Calculated properties

| compound | symmetry | system | functional | result |
|---|---|---|---|---|
| CsAuC2 | P4/mmm | - | r2SCAN | unsigned quadrupole coupling constant (QCC) of Au 1354 MHz; highest nuclear quadrupole resonance frequency of gold 677 MHz; Vzz(C) -4.44 ×10²¹ V/m² |
| Al4IrPdSr2 | Amm2 | recoil-free γ-ray resonance absorption by iridium-193 | r2SCAN | quadrupolar splitting for Ir 3.84 mm/s; Vzz(Ir) 24.8 ×10²¹ V/m²; (Vxx − Vyy)/Vzz at the Ir site 0.13 |